| formula | symmetry | functional | electron effective mass along [010] [m0] | c-axis electron effective mass [m0] | electron mass parallel to the a-axis [m0] |
|---|---|---|---|---|---|
| Nd2GeB2O8 | Pbcn | r2SCAN | 0.67 | 0.68 | 1.2 |